[r²SCAN+SOC] WRu3Ge4 (R3): electronic DOS in a window of about ±0.4 eV centered on the Fermi energy = 0.575 states/eV per atom
[MS-PBEl] Ca2Rh4AlSi3 (C222), Sb substituting for Si (4-fold site), 1 in 9: electronic DOS in a window of about ±0.4 eV centered on the Fermi energy = 0.416 states/eV per atom